product complex for the gas-phase ligand-exchange reaction NbI5 + Al(C2H5)3 → Nb(C2H5)I4 + Al(C2H5)2I, S = 0 / ωB97X-D3(BJ) / Al–I separation for the bond created by the reaction 2.62 Å / Mayer bond order of the Al–I bond formed in the reaction 0.64
Ti at the coincidence interface of Rh(111) with TiN(001), one solute atom per 1.00 nm², matched at 16:11 surface cells, rotated by 4.3°, TiN strained by 2.4% and -0.8% / r2SCAN (remark: not checked against measurements; an idealized interface, with no sites tried inside the TiN; the host has moments that may be an artifact) / free-surface segregation energy of a substitutional solute in bulk rhodium, segregated to the TiN fracture surface (negative if bound) 4.75 eV
zinc blende gallium(III) arsenide in F-43m, Li_{i}-Si_{As} associate, charge 0, C3v symmetry, local vibrational mode: the 4th highest of 4, shared by the defect's Si and Li / r2SCAN / harmonic isotope shift for ⁷Li → ⁶Li substitution at the defect Li site 13.5 cm-1 / isotopic shift Δν in the harmonic approximation (³⁰Si relative to ²⁸Si at the Si atom of the defect) -3.1 cm-1
osmium adatom on gold (100) / transition-state theory on PBEsol with r2SCAN+rVV10's prefactor (remark: the same calculation in r2SCAN+rVV10 missed its lab check on barriers; the adatom is metastable, as it's lower once it enters or rearranges the surface; the prefactor is assumed, and may be tenfold off) / exchange frequency per pathway with a surface atom at 25 °C 3.1e+10 s⁻¹ / exchange frequency per pathway with a surface atom at 100 °C 8.2e+10 s⁻¹
aqueous-phase conversion of [Mn(H2O)6]³⁺ to [Mn(C3H2O4)(H2O)4]⁺ by uptake of C3H2O4²⁻ and loss of 2 H2O, ligand, in any protonation state: malonate / LC-ωPBE-D3(BJ)/SMD//B3LYP-D4 with no outer waters (remark: the same calculation in ωB97M-V/SMD missed its lab check; the method's mean absolute error on like measurements is 10.4 log units) / log stability constant (log₁₀ K) at 25 °C 34.1
indium gallium oxide (amorphous, 1 In per 2 Ga), O atom (neighbours Ga at 1.92 Å (which has 4 O), In at 2.05 Å (5 O), In at 2.14 Å (6 O)), defect-free, melt-quenched sample 2, broadened by 1 eV, energy scale aligned to the experimental peak of ZnO / r2SCAN with a full core hole (remark: such values missed their lab check; a learned potential made the glass) / O K-edge absorption threshold (taken at a cross-section of 0.25 Mb) 531.37 eV / intensity-weighted mean energy of the O K-edge absorption (528–548 eV) 538.64 eV / O K-edge XANES peak energy (peak 1 of 3) 534.1 eV / O K-edge NEXAFS peak energy (2nd peak out of 3) 539.3 eV / O K-edge photoabsorption peak location (no. 3 of 3) 544.6 eV
clean nickel (111) surface, ordered monolayer of the thiol C6H6S (R-SH → RS* + ½ H2, R = phenyl), 3.21 molecules/nm², 1 per cell / BEEF-vdW on rev-vdW-DF2 geometries (remark: not checked against measurements) / work function of the bare surface 5.28 eV
OH-terminated amorphous HfO2 (6.7 OH nm⁻²), C atom (bonded to H and 2 C; one of 4 alike) of intact adsorbed benzotriazole, adsorbate coverage of 0.84 per nm² / HSE06 ΔSCF on r2SCAN+rVV10 geometries (remark: not checked against measurements; one small patch, and a learned potential made the glass) / core-level C 1s binding-energy shift (relative to C bonded to H and 2 C in gaseous benzotriazole, a mean over 4 such atoms) -0.74 eV
amorphous Ga-Zn oxide (Ga:Zn = 5:1), O atom (bonded to 3 Ga; 3.92 Å from the defect) at interstitial H (charge -1; as H on metal; nearest metals Ga at 1.6 Å, Ga at 1.6 Å, Ga at 2.9 Å, Ga at 3.0 Å and Ga at 3.3 Å) / HSE06 on r2SCAN geometries (remark: such values missed their lab check; a learned potential made the glass; usually not the lowest form at this charge) / NQCC C_Q for ¹⁷O 5.73 MHz
zircon-type hafnium orthosilicate, v_{O}-F_{O} associate, charge state -1 / r2SCAN / avg. Bader charge (2 O sites, 3.8 Å from defect center) -1.48 e / avg. Bader charge (2 O sites, 3.9 Å from defect center) -1.48 e / Bader atomic charge at a single O site (distance to defect centre: 4.0 Å) -1.49 e / Bader atomic charge at a single Si site (distance to defect centre: 4.0 Å) 2.92 e / avg. Bader charge (2 O sites, 4.2 Å from defect center) -1.47 e / Bader atomic charge at a single O site (distance to defect centre: 4.4 Å) -1.45 e
a-InGaZnO (In:Ga:Zn = 3:1:1), In atom (bonded to 5 O; 3.92 Å from the defect) at an O vacancy holding two H (charge 0; as two H on metals; the missing O was bonded to 3 In and 1 Zn; nearest metals In at 2.1 Å, In at 2.1 Å, Zn at 2.3 Å, In at 2.5 Å and Zn at 2.9 Å) / LAK on r2SCAN geometries (remark: such values missed their lab check, which had only other elements; a learned potential made the glass) / ¹¹⁵In quadrupole coupling C_Q (eQV_zz/h) 392 MHz
the aqueous cleavage of the Si-N bond of Si(CH3)(OH)2-NHSiH3 (a cluster model of SiCN) by H3PO4 with H3O⁺, 3 further explicit waters, etchant at 1 mol/L, its parts already together, associative path / r2SCAN-D4/SMD//B3LYP-D4 (remark: this method missed its lab check; in ωB97M-V/SMD it lies below a neighboring minimum, so is no barrier from that side) / G_rel(TS2) at 25 °C (Si–N bond rupture, isolated reactants = 0) 9.9 kJ mol⁻¹
originally pristine α-quartz SiO2(0001) siloxane surface that has adsorbed 2.8 HF per square nanometer, removal of one surface atom as SiF4(g), 1.44 nm² surface cell / r2SCAN+rVV10 (remark: not checked against measurements; a rebuilt layer, which a real surface needn't reach; an upper bound) / removal energy at the easiest site found, with any ligands taken from the surface 6.35 eV
3C-carborundum, point defect Re_{C}, defect charge +1, 2S = 2, Re in a relaxed off-centre position, n_def = 1×10²⁰ cm⁻³, phonon-carrier scattering not included / PBEsol (partly with r2SCAN force constants) + T-matrix and Boltzmann transport (remark: the same calculation in r2SCAN missed its lab check on dopants that give free carriers; the defect's scattering is probably a little low; leaves out scattering by the defect's spin or reorientation; from a small supercell, whose images affect the defect strongly) / phonon thermal conductivity at 300 K with mean free paths limited to 20 nm by boundary scattering 25.4 W/(m K) / phonon thermal conductivity at 300 K with mean free paths limited to 100 nm by boundary scattering 47.7 W/(m K) / phonon thermal conductivity at 300 K with mean free paths limited to 1000 nm by boundary scattering 66.8 W/(m K)
zinc blende indium(III) phosphide, point defect Ga_{P}, charge -1, spin 1/2, about C1 symmetry, nucleus: Ga with 4 In at 2.52 to 2.68 Å, part of the defect and with the most spin / r2SCAN on HSE06 geometries (remark: the isotropic part lacks core polarization; in a test radical the isotropic part was over 25% off the all-electron value) / Fermi contact term for ⁶⁹Ga -85.5 MHz / anisotropic part (A∥ − a_iso)/2 of the ⁶⁹Ga hyperfine interaction 85.7 MHz
H2 adsorbed on Rh(111) with a precoverage of 7.9 NH nm⁻², surface cell area 1.01 nm² / RPBE//rev-vdW-DF2 (remark: the same calculation in rev-vdW-DF2 missed its lab check on clean surfaces; it may split as it lands; it binds differently on the clean surface) / ΔE_ads relative to the clean surface (positive = weaker adsorption) 0.24 eV
MgO in Fm-3m, Sc on Mg's site next to Sc on Mg's site, charge 0, spin 1, about D2h symmetry, nucleus: O with 5 Mg at 2.06 to 2.13 Å and 1 Sc at 2.17 Å, 2.17 Å from the atom with the most spin, mean of 4 alike / HSE06 / isotropic part of the ¹⁷O hyperfine tensor -2.73 MHz / ¹⁷O anisotropic HFCC A_aniso (A∥ = A_iso + 2A_aniso) -1.49 MHz / eQV_zz/h at the ¹⁷O nucleus -0.66 MHz / η 0.65 / spin density integrated over the atom's Voronoi cell 0.031 electrons / Ns↑ − Ns↓ in the atom's PAW sphere 0.001 electrons
a-Si3N4 with 4.3 NH2/nm² and 4.3 NH/nm², etch step (*N)2SiF2 + HF(g) + HF(g) → (*N)SiF3 + *NH + HF(g) (HF breaking the Si-N back bond, with a second HF as the proton's relay; once the site has reacted with 1 HF), Si center, neighbors before reaction F (1.59 Å), F (1.61 Å), N (1.73 Å) and N (1.75 Å), scission of the 1.73 Å bond, 1.16 nm² cell / RPBE//r2SCAN+rVV10 (remark: r2SCAN+rVV10 missed its lab check on barriers; a higher saddle may lie on the way; a proton is already shared or passed in the adsorbed state; its edge-sharing tetrahedra may be unusually reactive; one patch of a glass that a learned potential made; one site of one small amorphous model; the surface is metastable, as it has a lower form) / E_act (adsorbed reactants → TS) 1.59 eV / overall barrier height (greatest energy of any state above any preceding one, desorption steps included) 1.59 eV
rutile germanium oxide, point defect Fe_{Ge}, charge +1, spin 3/2, about D2h symmetry, nucleus: Ge with 6 O at 1.87 to 1.97 Å, 3.47 Å from the atom with the most spin, mean of 4 alike / DD-PBE0 on HSE06 geometries / spin density integrated over the atom's Voronoi cell 0.001 electrons
Rh_i in amorphous As2Se3, -1 charge state, Fermi level at the middle of the gap, averaged over supercells using the most stable site in each / r2SCAN (remark: not checked against measurements; a learned potential made the glass; the guest binds to a flaw of the glass in some cells) / formation energy in the Rh-rich limit (bulk Rh reference) -0.70 eV / solution energy relative to a free Rh atom -6.10 eV
the reaction Co(tmeda)Cl2* → Co(tmeda)Cl* + Cl* on Co/Si-terminated CoSi(100) precovered with 2.6 N(CH3)2 per nm², 1.56 nm² cell, tmeda: tetramethylethylenediamine / harmonic transition-state theory on rev-vdW-DF2 (remark: this method missed its lab check on clean surfaces' barriers; an adsorbed state may be short-lived; no saddle was found on the path; may be too fast, as any rise to the separated fragments isn't counted) / lg(k_fwd/s⁻¹) at 200 °C 13.0 / lg(k_fwd/s⁻¹) at 300 °C 13.1 / lg(k_fwd/s⁻¹) at 400 °C 13.1
the gas-phase abstraction W(CH3)6 + Cl → W(CH2)(CH3)5 + HCl / ωB97M-V//ωB97X-D3(BJ) (remark: this method missed its lab check on transition metals' reaction enthalpies; a species has a lower, rearranged form) / ΔH_rxn at 298 K -25.8 kJ mol⁻¹ / Gibbs free energy of reaction at 100 °C and 1 bar -42.9 kJ mol⁻¹ / Gibbs free energy of reaction at 200 °C and 1 bar -47.2 kJ mol⁻¹ / Gibbs free energy of reaction at 300 °C and 1 bar -51.6 kJ mol⁻¹ / Gibbs free energy of reaction at 400 °C and 1 bar -55.9 kJ mol⁻¹
bare Co(0001) surface, C atom (bonded to 2 H and 2 C) of intact adsorbed EtCOOH, adsorbate coverage of 1.19 per nm² / PBEsol ΔSCF on r2SCAN+rVV10 geometries (remark: not checked against measurements; the hole is probably overscreened in this small cell; a charge-transfer final state, so the main line may lie higher) / core-level C 1s binding-energy shift (relative to C bonded to 2 H and 2 C in gaseous EtCOOH, after adding the adsorbate-free surface's work function) -0.35 eV
zinc blende cadmium(II) telluride in F-43m, point defect F_{Te} / r2SCAN+rVV10 with HSE06 band edges (remark: this method missed its lab check) / max. stable charge state q 1 e / lower end of the stable charge-state range -1 e
dissociation of adsorbed Al(CH3O)(CH3) into adsorbed Al(CH3O) and CH3 on the Al-terminated (110) surface of D0₂₃ ZrAl3 / harmonic transition-state theory on RPBE//rev-vdW-DF2 / lg(k_fwd/s⁻¹) at 200 °C 4.1 / lg(k_fwd/s⁻¹) at 300 °C 5.7 / lg(k_fwd/s⁻¹) at 400 °C 6.8 / log10(k_rev/s⁻¹) at 300 °C, per site at unit coverages 12.4
monoclinic zirconium oxide, point defect Se_{O}, charge +1, spin 1/2, on the O site with 3 Zr at a mean 2.09 Å, about C1 symmetry, nucleus: Zr with 6 O at 2.03 to 2.25 Å and 1 Se at 2.95 Å, 2.95 Å from the atom with the most spin / DD-PBE0 on HSE06 geometries (remark: this charge is never the stable one; the isotropic part is numerically unsure by about 3 MHz; the isotropic part lacks core polarization) / isotropic ⁹¹Zr HFCC -5.71 MHz
fivefold-coordinated site on the α-AlF3 (01-12) surface, reaction Al(OH)2* + F* → Al vacancy + AlF(OH)2(g) at a top Al atom (originally bonded to 5 F), 1.92 nm² surface cell / HSE06-D3(BJ)//r2SCAN+rVV10 (remark: not checked against measurements) / desorption energy (E_des) of the etch product 5.88 eV
oxygen vacancy with added fluorine near the interface between HfSiO4 and (001) silicon, a-HfSiO4, 0.4 Å from interface 1 = upper Si(001) surface in contact with HfSiO4 / HISS (remark: one site in one model; shallow levels aren't counted) / stable charge state throughout the Si band gap 1 e
aqueous-phase Si–Si bond scission by water (aided by NH3) in the SiH(SiH3)F-SiH3 cluster model of Si, 1 M etchant, 3 more waters treated explicitly, associative channel / PBE0-D3(BJ)/SMD//B3LYP-D4 (remark: this method missed its lab check) / Gibbs energy of activation at 25 °C taken as the largest increase from the reactants or any preceding minimum 51.0 kJ mol⁻¹ / log10(k_Eyring/s⁻¹) per bond at 25 °C with 1 mol/L etchant 3.9
W in Im-3m, free-standing 1.12 nm thick (110) film, 5 atomic layers, with 7 N atoms/nm² adsorbed in an ordered layer on the top face, 300 K, current along [001] / RPBE on rescaled r2SCAN geometries (remark: not checked against measurements) / ballistic conductance per unit width 12.1 G₀/nm / ballistic conductance per unit area 0.832 ×10¹⁵ S/m² / bulk-normalized ballistic conductance per area 0.923 / conductivity ratio σ/σ_bulk assuming equal, constant relaxation times 0.622 / ballistic conductance relative to the clean film along the same crystal direction 0.693
a-InGaZnO (In:Ga:Zn = 2:1:1), O atom (bonded to 2 In and 2 Zn; to 2 In and 1 Zn without the defect; 2.66 Å from the defect) at an O vacancy with one H 3.4 Å away (charge -1; as H on metal; the missing O was bonded to 3 In and 1 Zn; the metals nearest to the vacant site are Ga at 1.6 Å, In at 1.7 Å, In at 2.4 Å, Zn at 3.0 Å and In at 3.6 Å) / LAK on r2SCAN geometries (remark: such values missed their lab check; a learned potential made the glass; metals trap two of the electrons, and in HSE06 such forms are almost never as stable as charge +1) / NQCC C_Q for ¹⁷O -2.86 MHz
Mo3Al in Pm-3n, free-standing 0.56 nm diameter [100] nanowire, 8 atoms per repeat, as Al2Mo6 / PBEsol on rescaled r2SCAN geometries (remark: not checked against measurements) / energy per atom relative to the bulk crystal at 0 K 2.050 eV atom⁻¹ / energy relative to bulk, normalised to the nominal surface area (T = 0 K) 3.06 J m⁻²